TaV3Co4Si4 (space group Pm) / M11-L / N(E) within ~0.4 eV of EF 0.466 states/eV per atom
InGa3Al2N6 (space group R3), (11-20)-plane biaxial strain: -2% / PET-OMat-S (machine-learned potential) / ΔE vs. the undeformed cell 10.35 meV/atom / direction-averaged in-plane stress σip (positive for tension) -7.048 GPa
NiTa2Cl12 (space group P-1), -3.6% strain along [100], no Poisson relaxation / hybrid DFT (HSE06) / theoretical bandgap 3.55 eV
MgTaCo4Ga2 (space group P4/mmm), +2.25% uniaxial strain along [110] / DFT (PBEsol) / N(E) within ~0.2 eV of EF 0.717 states/eV per atom / spin polarisation near the Fermi level 13.90 % / largest on-site spin moment 0.166 Bohr magnetons / ΔE vs. the undeformed cell 1.509 meV/atom / uniaxial stress (+ tensile, − compressive) 0.897 GPa
Ag2CuAlSe4 (space group I-4), +1.2% uniaxial strain parallel to [001] / DFT (r2SCAN) / volume per atom 23.8 A^3/atom
K2Cu (space group P6/mmm) / WC / N(E) within ~0.2 eV of EF 0.382 states/eV per atom / Fermi velocity averaged over the Fermi surface 6.493 10⁵ m/s
Fe3Ni4Si (space group I4/mmm) / DFT (r2SCAN) / speed of sound (shear waves, polycrystal) 3.072 km/s / Debye temperature from elastic wave velocities 458.8 K
PF3 (space group Ama2), (100)-plane biaxial strain: -1.5% / GW (G0W0 from r²SCAN) / theoretical minimum vertical band gap 10.52 eV